magnesium aluminum oxide Mg₃Al₁₄O₂₄ [Cm, monoclinic] by r²SCAN → mean on site force constant (Mg) 231 N/m, mean on site force constant (Al) 360 N/m, mean on site force constant (O) 292 N/m
ErNiBC [P4/nmm, tetragonal] by r²SCAN → volume 11.7 Å³/atom
magnesium selenate [Pnma, orthorhombic], temp. 300 K by r²SCAN → lattice thermal conductivity (a) 3.8 W/(m K), lattice thermal conductivity (b) 2.5 W/(m K), lattice thermal conductivity (c) 2.8 W/(m K)
monoclinic NaSbS2 [C2/c], holes by r2SCAN + SOC → Seebeck coefficient at 600 K (doping 1e+18 per cm³) 486 μV/K, Seebeck coefficient at 600 K (doping 1e+19 per cm³) 292 μV/K, Seebeck coefficient at 600 K (doping 1e+20 per cm³) 126 μV/K, Seebeck coefficient at 600 K (doping 1e+21 per cm³) 65 μV/K
LiH2PO3 [Pna21] by r²SCAN → rms displacement along one axis at 298 K (Li) 0.134 Å, rms displacement along one axis at 298 K (H) 0.181 Å, rms displacement along one axis at 298 K (P) 0.116 Å, rms displacement along one axis at 298 K (O) 0.139 Å
Mg₃Cr₂Si₃O₁₂ [Ia3̄d, cubic] by r2SCAN+U and HSE06 → electronic permittivity 3.32, ionic permittivity 10.3, refractive index 1.82, birefringence 0.000, reflectance below the gap 0.085, electronic polarisability 20.4 Å³ per formula unit
SrZn(SeO₄)₂ [R3̄, rhombohedral], temp. 300 K by r²SCAN → lattice thermal conductivity 1.2 W/(m K), isotopically pure lattice thermal conductivity 1.2 W/(m K), lattice thermal conductivity in 100 nm grains 1.1 W/(m K), lattice thermal diffusivity 0.50 mm²/s, isochoric heat capacity 2.42 MJ/(m³ K), heat capacity weighted anharmonic linewidth percent of frequency 6.2
C₈H₁₀MnN₁₂ [P1̄, triclinic] by r2SCAN+rVV10 → vibrational free energy (50 K) 191 meV/atom, vibrational free energy (100 K) 190 meV/atom, vibrational free energy (200 K) 184 meV/atom, vibrational free energy (298 K) 173 meV/atom, vibrational free energy (600 K) 120 meV/atom, vibrational free energy (1000 K) 11 meV/atom
KSCN [Pbcm] by r²SCAN → highest polar longitudinal frequency 2099 cm-1
HZO [I4₁md, tetragonal] by r²SCAN → powder d 0.04 pm/V, largest d with pump and harmonic polarised alike 0.05 pm/V, Miller ratio 0.001 pm/V
hafnium [P6₃/mmc, hexagonal] by PBEsol + SOC → plasma energy (a) 5.1 eV, plasma energy (c) 3.8 eV
aluminum thiophosphate [I222, orthorhombic], p-type transport by r2SCAN + SOC → Seebeck coefficient at 300 K (doping 1e+18 per cm³) 641 μV/K, Seebeck coefficient at 300 K (doping 1e+19 per cm³) 444 μV/K, Seebeck coefficient at 300 K (doping 1e+20 per cm³) 251 μV/K, Seebeck coefficient at 300 K (doping 1e+21 per cm³) 91 μV/K
La₃NS₃ [Pnma, orthorhombic], temp. 600 K by r²SCAN → lattice thermal conductivity within one 100 nm grain (a) 0.65 W/(m K), lattice thermal conductivity within one 100 nm grain (b) 1.6 W/(m K), lattice thermal conductivity within one 100 nm grain (c) 0.70 W/(m K)
Bi₄O₄Se₃ [Amm2, orthorhombic], conduction electrons by r2SCAN + SOC (remark: The undoped crystal's own electrons and holes change the coefficient by 10 μV/K or more up to 10¹⁹ per cm³ at 600 K and up to 10²⁰ at 900 K, and the second set's often at heavier doping and lower temperature too. Those values, of which some even have their sign reversed, hang on the gap, and on giving electrons and holes the same relaxation time. r2SCAN usually makes a gap too narrow. HSE06 gives these bands a gap of 0.71 eV) → Seebeck coefficient at 300 K (doping 1e+18 per cm³) -480 μV/K, Seebeck coefficient at 300 K (doping 1e+19 per cm³) -286 μV/K, Seebeck coefficient at 300 K (doping 1e+20 per cm³) -112 μV/K, Seebeck coefficient at 300 K (doping 1e+21 per cm³) -37 μV/K
ZnInGaSeS₃ [P1, triclinic] by r²SCAN → highest polar longitudinal frequency 369 cm-1
iridium monoboride [Cmcm, orthorhombic] by r²SCAN → plasma energy 3.7 eV, root mean square Fermi speed 0.75 ×10⁶ m/s, states of both spins at Fermi level 0.11 per eV per atom, electron phonon coupling lambda 0.14, transport electron phonon coupling 0.15, phonon energy below which half of the transport coupling lies 13 meV